{"formula": "RbBrF6", "sg": "Fm-3m, #225", "xc": "PBE0", "net spin moment [μB per atom]": 0.0}
{"formula": "KNiAuF6", "sg": "I-4m2", "xc": "r2SCAN+U", "atomic volume [Å³/atom]": 16}
{"formula": "TiFe2O6", "sg": "P3, #143", "xc": "r2SCAN", "density ρ [g/cm^3]": 4.83, "energy above the convex hull of competing phases [meV atom⁻¹]": 84, "cohesive energy [eV per atom]": 5.42}
{"formula": "Be2Co", "sg": "P6_422, #181", "xc": "r2SCAN", "formation energy per atom [eV per atom]": -0.1}